Simulation summary

LDA gives CaMg6In4 [P-6m2] a density of states N(E) averaged over approximately E_F ± 0.4 eV of 0.366 states/eV per atom.
PBEsol predicts that Sn_Al in Mo3Co3Al2 [R32] (on 1 of 8 sublattice sites) has a density of states N(E) averaged over approximately E_F ± 0.4 eV of 0.909 states/eV per atom.
r²SCAN+D3(BJ) predicts that Y2Rh3Sn5 [P21] has a density of states N(E) averaged over approximately E_F ± 0.4 eV of 0.404 states/eV per atom.
HSE06 predicts that infinite-layer LaNiO2 has a density of states N(E) averaged over approximately E_F ± 0.4 eV of 0.160 states/eV per atom and a largest local spin magnetic moment μ_spin of 1.038 μ_B.
LDA predicts that N_O (next to 2 Cu) in Ba2CuO3 [Immm] (16.7% N doping) has a density of states N(E) averaged over approximately E_F ± 0.4 eV of 0.354 states/eV per atom.
r²SCAN gives LaRhSi3 [I4mm] a density of states N(E) averaged over approximately E_F ± 0.4 eV of 0.318 states/eV per atom.
LDA gives MoCuAl2 [Cmmm] a density of states N(E) averaged over approximately E_F ± 0.4 eV of 0.398 states/eV per atom.
HSEsol gives a bismuth substitutional on aluminum in CsCl-type RhAl (site fraction 1/16) a density of states N(E) averaged over approximately E_F ± 0.4 eV of 0.350 states/eV per atom.
BEEF-vdW gives Al_Ge (site 1 of 3) in Sr2Ir3CuGe4 [C222] (on 1 of 12 sublattice sites) a density of states N(E) averaged over approximately E_F ± 0.4 eV of 0.583 states/eV per atom.
r²SCAN+D3(BJ) gives Vac_Pt^{×} in Ba6Pt2Au [P-31m] (27-atom supercell) a density of states N(E) averaged over approximately E_F ± 0.4 eV of 0.744 states/eV per atom.
r²SCAN+rVV10 gives alpha-stannous oxide [P4/nmm] a density of states N(E) averaged over approximately E_F ± 0.4 eV of 0.037 states/eV per atom.
r²SCAN-L gives H_i^{×} in Zr2Ta2WC5 [C2/m] (30-atom supercell) a density of states N(E) averaged over approximately E_F ± 0.4 eV of 0.298 states/eV per atom.
OFR2 gives Cu15In4 [P4/mmm] a density of states N(E) averaged over approximately E_F ± 0.4 eV of 0.315 states/eV per atom.
PBEsol gives N substituting for S (site 2 of 4) in a sheet of TaMo3S4Se4 (1 in 12) a density of states N(E) averaged over approximately E_F ± 0.4 eV of 0.328 states/eV per atom.
r²SCAN+SOC gives a neutral Si-on-Ti antisite (site 2 of 4) in Ti4RuNi3Si4 [Pm] (24-atom cell) a density of states N(E) averaged over approximately E_F ± 0.4 eV of 0.579 states/eV per atom.
HSE06 predicts that YCu3P2 [C2/m] has a density of states N(E) averaged over approximately E_F ± 0.4 eV of 0.184 states/eV per atom.
PBEsol predicts that Al_Ni^{×} in Ni2Al9 [P21/c] (44-atom supercell) has a density of states N(E) averaged over approximately E_F ± 0.4 eV of 0.346 states/eV per atom.
r²SCAN predicts that AlSnS2 [R-3m] has a density of states N(E) averaged over approximately E_F ± 0.4 eV of 0.178 states/eV per atom.
rVV10 gives Mn2CoS5O [Cm] a density of states N(E) averaged over approximately E_F ± 0.4 eV of 0.547 states/eV per atom, a spin polarization around the Fermi energy of 29.46 %, a largest local spin magnetic moment μ_spin of 2.700 μ_B and an enthalpy of mixing ΔH_mix from the C2/m end members Mn2CoO6 and Mn2CoS6 of 59.73 meV/atom.
PBEsol predicts that BaMgAu2Zn2 [C2/m] has a density of states N(E) averaged over approximately E_F ± 0.4 eV of 0.452 states/eV per atom.
AM05 gives Rh_Nb in D022 niobium trialuminide (on 1 of 9 sublattice sites) a density of states N(E) averaged over approximately E_F ± 0.4 eV of 0.200 states/eV per atom.
r²SCAN predicts that a neutral C interstitial in VAu [P4/nmm] (32-atom cell) has a density of states N(E) averaged over approximately E_F ± 0.4 eV of 0.652 states/eV per atom, a spin polarization around the Fermi energy of 13.43 %, a total magnetization of the cell of 14.6 μ_B and a largest local spin magnetic moment μ_spin of 0.910 μ_B.
HSE06 gives MgLaSn [P63/mmc] a density of states N(E) averaged over approximately E_F ± 0.4 eV of 0.430 states/eV per atom.
vdW-DF3-opt1 gives I_Te in Pt3Bi4Te2 [P31m] (on 1 of 6 sublattice sites) a density of states N(E) averaged over approximately E_F ± 0.4 eV of 0.456 states/eV per atom.